First-principles data

We ran r2SCAN on Ta2TiCo9 (P-3m1, trigonal) (+1.5% (0001) biaxial strain) and found that its min. optical phonon freq. at Γ (imag. as negative) is 103.6 cm⁻¹. We ran PET-OMat-S (machine-learned potential) on Li2BaI4 (C2/m) and found that its Hill-averaged shear modulus GH is 3.25 GPa, its Young's modulus (Voigt–Reuss–Hill average) is 8.42 GPa, its νH is 0.297, its longitudinal sound velocity vl (polycrystalline) is 1.778 km/s, its transverse acoustic velocity vT in polycrystalline form is 0.955 km/s and its θD from elastic constants is 90.00 K. We ran SevenNet-0 (machine-learned potential) on CdHfO3 (cadmium hafnate) (R-3, rhombohedral) (remark: without LO-TO splitting) and found that its ω_max(Γ) is 624 cm⁻¹. We ran LDA on LiIrBiAsO6 (R3, rhombohedral) and found that its harmonic mean of the directional hole effective masses is 3.863 m0. When Mg6AlGe (P4/mmm) is calculated with PBEsol, the incompressibility is 48 GPa. We ran TASK on NbRhNi (P6_3/mmc, hexagonal) and found that its density of states within about 0.2 eV of the Fermi energy is 0.493 states/eV per atom. When GeSi2 (Imma, orthorhombic) (under biaxial strain of -3% in the (001) plane, other dimensions fixed) is calculated with PET-OMAD-S (machine-learned potential), the strain-induced change in total energy is 23.09 meV atom⁻¹ and the average in-plane stress (σxx + σyy)/2 (tensile > 0) is -6.336 GPa. We ran HSE06 on MgZnIn (F-43m, cubic) (lattice parameters set to MgAuIn values) and found that its min. optical phonon freq. at Γ (imag. as negative) is 133.8 cm⁻¹. We ran MACE-MPA-0+D3(BJ) (machine-learned potential) on ZrNI (zirconium nitride iodide) (P4/nmm, tetragonal) and found that its min. optical phonon freq. at Γ (imag. as negative) is -39.88 cm⁻¹. When InGa5P6 (P3m1, trigonal) is calculated with PET-OMat-S+D3(BJ) (machine-learned potential) (remark: without LO-TO splitting), the ω_max(Γ) is 388 cm⁻¹. When WRh (P4/nmm, tetragonal) is calculated with PBEsol+DMFT, the maximum dynamically screened moment of a d shell in the paramagnetic state is 0.070 Bohr magnetons, the maximum short-time (τ = 0) d-shell moment is 1.277 Bohr magnetons and the quasiparticle mass renormalization is 1.058. We ran TASK on GaAl3PAs3 (Pm, monoclinic) and found that its calculated Eg is 2.24 eV. We ran HSE06 on Hg2Zn3S4Se (I-4m2, tetragonal) and found that its heat of formation is -0.67 eV per atom. Measurements on Al0.5In0.5P (alloy, F-43m) find an electron mobility of 400 cm²/(V s) (1e+17 carriers per cm³, 300 K, n-type, Se-doped). We ran PBEsol on HSE06 bands with spin–orbit coupling on CuPt-type InAlP2 (+2% [0001] uniaxial strain) and found that its one-third of the trace of the electron mobility tensor at room temperature is 329.8 cm²/Vs, its μn (∥ stress, 300 K) is 447.1 cm²/Vs, its average electron mobility perpendicular to the stress at room temperature is 271.1 cm²/Vs, its direction-averaged hole drift mobility at room temperature is 162.7 cm²/Vs and its μp (⊥ stress, avg., 300 K) is 217.6 cm²/Vs. We ran HISS on V3Zn4 (P6/mmm, hexagonal) and found that its density of states within about 0.2 eV of the Fermi energy is 0.461 states/eV per atom. When SrGeSO6 (P312, trigonal) is calculated with DSH, the calculated Eg is 7.72 eV.